Calculated properties

[SCAN+rVV10] LiNbSe3 (R3c, #161): formation enthalpy = -0.88 eV atom⁻¹
[LAK] HfPdAgSi2 (I-4m2, #119): formation enthalpy = -0.24 eV atom⁻¹
[PET-OMAD-S (machine-learned potential)] Cs3Ag3Sb2 (R-3m, #166): C44 = 8.56 GPa, polycrystalline Poisson's ratio ν (Hill average) = 0.336, polycrystalline P-wave velocity = 2.178 km/s, polycrystalline transverse sound velocity = 1.084 km/s, θ_D^el = 110.1 K
[HSE] MgHg3SSe2Te (Cm, #8), +2.4% (100) biaxial strain: mean atomic volume = 30.0 Å^3/atom
[MS1] NbTaAl2 (Cmmm): formation enthalpy = -0.27 eV atom⁻¹
[GGA-PBEsol] ZrPtAg2 (Cmcm, #63): minimum optical phonon frequency ω_min at the Γ point (imaginary modes negative) = 32.45 1/cm
[r²SCAN] KRb2Ag3Sb2 (R-3m, #166): mean atomic volume = 33.4 Å^3/atom
[r²SCAN] MnS (Cmc21, #36): highest zone-center phonon frequency of the computed cell = 313.0 1/cm, largest atomic spin magnetic moment = 4.277 μ_B [expt.: MnS (α, Fm-3m): ordered moment 5 μB (for Mn, low temperature, neutron diffraction)]
[GGA-PBEsol] NbB4 (P63/mmc, #194) (remark: without LO-TO splitting): ω_max(Γ) = 921 1/cm
[r²SCAN] SrSiAsP (I212121): harmonic average of the effective mass of holes over crystal directions = 0.363 m₀, highest zone-center phonon frequency of the computed cell = 475.8 1/cm, mixing energy relative to SrSiAs2 and SrSiP2 in the I-42d structure = 5.923 meV atom⁻¹
[HISS+SOC] BaCaIrAgN (Imma, #74), -0.5% (001) biaxial strain: electronic DOS in a window of about ±0.2 eV centered on the Fermi energy = 0.396 states/eV per atom, energy relative to the unstrained structure = 0.810 meV atom⁻¹, mean biaxial stress (tension positive) = -1.081 GPa
[r²SCAN] RhNiCu (P3m1, #156): minimum optical phonon frequency ω_min at the Γ point (imaginary modes negative) = 107.5 1/cm